DFT results

Al₂Ga₂GeO₈ (No. 12) by r²SCAN → elastic modulus c11 215 GPa, elastic modulus c12 142 GPa, elastic modulus c13 123 GPa, elastic modulus c22 432 GPa, elastic modulus c23 110 GPa, elastic modulus c33 352 GPa
GaSc₃S₆ (No. 36) by r²SCAN → elastic modulus c11 169 GPa, elastic modulus c12 37.2 GPa, elastic modulus c13 44.8 GPa, elastic modulus c22 128 GPa, elastic modulus c23 34.6 GPa, elastic modulus c33 165 GPa
Pd₃Hf₅ (No. 123) by r²SCAN → elastic modulus c11 209 GPa, elastic modulus c12 96.5 GPa, elastic modulus c13 121 GPa, elastic modulus c33 178 GPa, elastic modulus c44 61.3 GPa, elastic modulus c66 56.3 GPa
In₂EuAs₂ (No. 194) by r²SCAN+rVV10 → elastic modulus c11 100 GPa, elastic modulus c12 31.4 GPa, elastic modulus c13 33.1 GPa, elastic modulus c33 90.7 GPa, elastic modulus c44 30.5 GPa
Ca₂BaF₇ (No. 12) by r²SCAN → elastic modulus c11 112 GPa, elastic modulus c12 50.6 GPa, elastic modulus c13 29.6 GPa, elastic modulus c22 116 GPa, elastic modulus c23 48.1 GPa, elastic modulus c33 111 GPa
Au₃PdCa₂ (No. 25) by r²SCAN → elastic modulus c11 55.9 GPa, elastic modulus c12 43.3 GPa, elastic modulus c13 39.8 GPa, elastic modulus c22 129 GPa, elastic modulus c23 115 GPa, elastic modulus c33 131 GPa
MnF3 (P-1) by r²SCAN+U → elastic modulus c44 17.2 GPa, elastic modulus c55 20.5 GPa, elastic modulus c66 15.2 GPa, elastic modulus c14 -0.5 GPa, elastic modulus c15 0.6 GPa, elastic modulus c16 -8.5 GPa
CuPtFe (No. 11) by r²SCAN → elastic modulus c46 2.7 GPa